Formula	System	Functional	Remark	Energy of the transition state less that on the clean surface, both relative to the gas [eV]
reaction Rh(C2H4)2(acac)* → Rh(CH3C(O)CHC(CH2)O)(C2H4)2* + H* on Rh(111) precovered with 5.1 C2H5 per nm²	1.57 nm² cell, acac: acetylacetonate	r2SCAN+rVV10//rev-vdW-DF2	the same calculation in rev-vdW-DF2 missed its lab check on clean surfaces' barriers; the barrier may be too high, as the path starts above the reactants' lowest state; the slab's lower magnetic state isn't used; it binds differently on the clean surface	3.24
elementary step MoF6* → MoF5* + F* on the Si termination of tetragonal MoSi2(112) at 19.4 nm⁻² Mo precoverage	periodic surface cell of 1.24 square nanometres	optB88-vdW//rev-vdW-DF2	the same calculation in rev-vdW-DF2 missed its lab check on clean surfaces' barriers; it binds differently on the clean surface; the clean surface's value is doubtful; further bonds break past the saddle	-3.22
the reaction Ni(tmeda)Cl2* → NiCl2* + tmeda* on Ni/Si-terminated NiSi(111) precovered with 2.6 Si per nm²	1.54 nm² cell, tmeda: tetramethylethylenediamine	rev-vdW-DF2	this method missed its lab check on clean surfaces' barriers; the saddle has no imaginary mode on a rigid slab; the surface itself rearranges; the clean surface's value is doubtful; DFT didn't follow the whole path; further bonds break past the saddle; it binds differently on the clean surface	0.62
Zn(C2H5)2* → Zn(C2H5)* + C2H5* on molybdenum(110) with a preadsorbed acac layer of 2.3 acac per nm²	1.75 nm² cell, acac: acetylacetonate	r2SCAN+rVV10//rev-vdW-DF2	the same calculation in rev-vdW-DF2 missed its lab check on clean surfaces' barriers; the layer has a lower arrangement that the search missed; the clean surface's cell may differ in width	0.63
surface reaction SiH3* → SiH2* + H* over IrSi(011), Si-terminated, axes b < a < c, with a preadsorbed Si density of 15.3 per nm²	periodic surface cell of 1.57 square nanometres	rev-vdW-DF2	this method missed its lab check on clean surfaces' barriers; the layer is metastable; the clean surface's value is doubtful	0.86
the reaction Ru(tmm)(CO)3* → Ru(CH2C(CH)CH2)(CO)3* + H* on Al-terminated RuAl(100) precovered with 22.3 Ru per nm²	1.61 nm² cell, tmm: trimethylenemethane	optB88-vdW//rev-vdW-DF2	the same calculation in rev-vdW-DF2 missed its lab check on clean surfaces' barriers; the program warned about an electronic state; the search may have missed a lower arrangement of the layer; it binds differently on the clean surface	-4.32
reaction Ti(N(CH3)2)2Cl2* → Ti(CH3NCH2)(N(CH3)2)Cl2* + H* on Al-terminated Al3Ti(110) precovered with 7.1 CH3 per nm²	periodic surface cell of 1.4 square nanometres	optB88-vdW//rev-vdW-DF2	the same calculation in rev-vdW-DF2 missed its lab check on clean surfaces' barriers; the layer has a lower arrangement that the search missed; the program warned about an electronic state; the search may have missed a lower arrangement of the layer; the layer is metastable; it binds differently on the clean surface	1.79
SiH2I2(ads) → SiH2I(ads) + I(ads) over EtCp-precovered (1.9 per nm²) Co/Si-terminated CoSi(100)	periodic surface cell of 1.56 square nanometres	r2SCAN+rVV10//rev-vdW-DF2	the same calculation in rev-vdW-DF2 missed its lab check on clean surfaces' barriers; the barrier may be too low, as DFT didn't follow the whole path; the slab's lower magnetic state isn't used; the clean surface's cell may differ in width	0.86
the reaction Si3H8* → SiH3SiH2SiH2* + H* on Si-terminated tetragonal WSi2(112) precovered with 14.5 F per nm²	1.24 nm² cell	optB88-vdW//rev-vdW-DF2	the same calculation in rev-vdW-DF2 missed its lab check on clean surfaces' barriers; the layer has a lower arrangement that the search missed; the surface itself rearranges; counts from the reactant's rearranged layer; the top may be too high, as its layer is in a higher form than the reactant's; may include a further rebuilding of the surface; it binds differently on the clean surface	1.48
loss of one H atom from adsorbed CH3CH(CH3)OH to the Ru(0001) surface, leaving CH3CH(CH2)OH* and H*, at a CH2CHCH2 precoverage of 2.9 per nm²	periodic surface cell of 1.02 square nanometres	RPBE//rev-vdW-DF2	it binds differently on the clean surface	0.89
elementary step Si2Cl6(ads) → SiCl2SiCl3(ads) + Cl(ads) on PF3-precovered (1.9 nm⁻²) δ-Ni2Si(100) with Ni termination, indexed in the b < a < c setting	periodic surface cell of 1.05 square nanometres	rev-vdW-DF2	this method missed its lab check on clean surfaces' barriers; the clean surface's value is doubtful	0.03
reaction Ti(N(CH3)2)2Cl2* → Ti(N(CH3)2)2Cl* + Cl* on Si-terminated C54-TiSi2(111) precovered with 8.8 Si per nm²	periodic surface cell of 1.36 square nanometres	optB88-vdW//rev-vdW-DF2	the same calculation in rev-vdW-DF2 missed its lab check on clean surfaces' barriers; DFT didn't follow the whole path; it binds differently on the clean surface	0.48
reaction SiH4* + I* → SiH3* + HI* on Si-terminated Mo3Si(110) precovered with 5.9 I per nm²	periodic surface cell of 1.35 square nanometres	rev-vdW-DF2	this method missed its lab check on clean surfaces' barriers; the clean surface was searched harder than the layer; it binds differently on the clean surface	1.90
reaction AlH(CH3)2* → AlH(CH3)* + CH3* on the Al/Ir termination of IrAl(110) precovered by CH3 at 7.8 per nm²	periodic surface cell of 1.02 square nanometres	optB88-vdW//rev-vdW-DF2	the same calculation in rev-vdW-DF2 missed its lab check on clean surfaces' barriers; the saddle has no imaginary mode on a rigid slab; the surface itself rearranges; the layer rearranges into a higher form than its reference, and a lower one may exist; the clean surface was searched harder than the layer; it binds differently on the clean surface	3.42
elementary step Ni(CO)4* → Ni(CO)3* + CO* over the Si termination of NiSi2(111) in the presence of preadsorbed nickel (15.6 atoms/nm²)	periodic surface cell of 1.15 square nanometres	optB88-vdW//rev-vdW-DF2	the same calculation in rev-vdW-DF2 missed its lab check on clean surfaces' barriers; the saddle is mainly another motion than the bond's breaking; it binds differently on the clean surface	-1.05
reaction Ir(CH2CHCHCH2)(Cp)* → Ir(CH2CHCCH2)(Cp)* + H* on Ir(211) precovered with 7.7 O per nm²	periodic surface cell of 1.82 square nanometres	rev-vdW-DF2	this method missed its lab check on clean surfaces' barriers; the barrier may be too high, as the path starts above the reactants' lowest state; the clean surface was searched harder than the layer; it binds differently on the clean surface	3.22
reaction ScCp2Cl* → ScCpCl* + (Cp)* on Al/Sc-terminated Al3Sc(111) precovered with 3.4 CH3CH(CH2)CH3 per nm²	periodic surface cell of 2.03 square nanometres	rev-vdW-DF2	this method missed its lab check on clean surfaces' barriers; DFT didn't follow the whole path; it binds differently on the clean surface; the clean surface's value is doubtful	3.23
reaction Si3H8* → SiH3SiH2* + SiH3* on Si-terminated CoSi2(111) precovered with 2.7 Me-amd per nm²	1.49 nm² cell, Me-amd: N,N'-dimethylacetamidinate	rev-vdW-DF2	this method missed its lab check on clean surfaces' barriers; the layer has a lower arrangement that the search missed; the barrier may be too high, as the path starts above the reactants' lowest state; the layer rearranges into a higher form than its reference, and a lower one may exist; the clean surface's cell may differ in width	0.50
adsorbed Al(CH3)2Cl → adsorbed Al(CH3)2 + adsorbed Cl on Al/Ni-terminated NiAl(110) bearing 1.2 iPr-amd ligands per nm²	1.64 nm² cell, iPr-amd: N,N'-diisopropylacetamidinate	r2SCAN+rVV10//rev-vdW-DF2	the same calculation in rev-vdW-DF2 missed its lab check on clean surfaces' barriers; the clean surface's cell may differ in width	0.33
SiF4* → SiF3* + F* on Ru/Si-terminated CsCl-type RuSi(110) with 3.1 Cl/nm² preadsorbed	periodic surface cell of 0.97 square nanometres	optB88-vdW//rev-vdW-DF2	the same calculation in rev-vdW-DF2 missed its lab check on clean surfaces' barriers; DFT didn't follow the whole path; it binds differently on the clean surface	-0.09
the reaction Al(CH3)3* → Al(CH3)2* + CH3* on Al/Co-terminated CoAl(110) precovered with 6.6 Cl per nm²	0.91 nm² cell	rev-vdW-DF2	this method missed its lab check on clean surfaces' barriers; the saddle has no imaginary mode on a rigid slab; the layer rearranges into a higher form than its reference, and a lower one may exist; it binds differently on the clean surface; DFT didn't follow the whole path; the clean surface's value is doubtful	1.06
the reaction SiH3N(CH3)2* → SiH2N(CH3)2* + H* on Si-terminated NbSi2(10-12) precovered with 7.8 CH3 per nm²	1.53 nm² cell	rev-vdW-DF2	this method missed its lab check on clean surfaces' barriers; the surface itself rearranges; may include a further rebuilding of the surface; getting through the layer probably has a higher barrier; it binds differently on the clean surface	1.70
reaction Cu(P(CH3)3)(acac)* + H* → Cu(P(CH3)3)* + Hacac* on Al-terminated θ-CuAl2(001) precovered with 16.4 H per nm²	1.83 nm² cell, Hacac: acetylacetone (enol), acac: acetylacetonate	optB88-vdW//rev-vdW-DF2	the same calculation in rev-vdW-DF2 missed its lab check on clean surfaces' barriers; the barrier may be far too high, as the path may not begin at the reactant's lowest pose; the surface itself rearranges; the layer rearranges into a higher form than its reference, and a lower one may exist; may include a further rebuilding of the surface; the clean surface was searched harder than the layer; only an estimate, as no saddle converged; the clean surface's cell may differ in width; the clean surface's value is doubtful	2.18